DFT results

Calculations on an O atom (neighbours Ga at 1.81 Å (which has 4 O), Zn at 2.01 Å (4 O), In at 2.13 Å (5 O); 2.88 Å from the defect) at an O vacancy (charge 0; the missing O was bonded to 1 In and 2 Ga; nearest metals Ga at 1.5 Å, Ga at 1.7 Å, In at 2.4 Å, In at 3.2 Å and Ga at 3.6 Å) in amorphous InGaZnO4 quenched at 3 K/ps (1 eV broadening applied, energy calibrant: measured ZnO peak) with r2SCAN with a full core hole (remark: not checked against measurements; a learned potential made the glass) yield an oxygen K-edge photoabsorption cross section at peak 1 of 3 of 1.14 Mb, a cross section at the 2nd of 3 maxima in the O K-edge NEXAFS of 0.71 Mb and a photoabsorption cross-section σ at the 3rd of 3 O K-edge peaks of 0.40 Mb.